{"formula": "4H-SiC", "sg": "P63mc", "case": "O on C's site next to P on Si's site, 4H polytype, charge +2, Cs symmetry", "xc": "PBEsol at r2SCAN's lattice", "mean separation of the defect's phosphorus atom from 3 neighbouring carbon atoms [angstrom]": 1.788, "mean separation of the defect's oxygen atom from 3 neighbouring silicon atoms [angstrom]": 1.850}